[LAK on r²SCAN geometries] am-Ga2O3, Ga atom (bonded to 6 O at 1.93 to 2.08 Å), defect-free quenched configuration #8 (remark: such values missed their lab check; a learned potential made the glass): NQCC C_Q for Ga-71 = -7.7 MHz
[HSE06 on r²SCAN geometries] In-Ga-O in the amorphous phase (In:Ga at. ratio 1:5), Ga atom (bonded to 4 O; 3.65 Å from the defect) at an O vacancy (charge +2; the missing O was bonded to 2 Ga; nearest metals Ga at 2.7 Å, Ga at 2.7 Å, Ga at 2.9 Å, Ga at 2.9 Å and Ga at 3.4 Å) (remark: such values missed their lab check; a learned potential made the glass; includes a lasting rearrangement of the glass): NQCC C_Q for Ga-71 = -12.3 MHz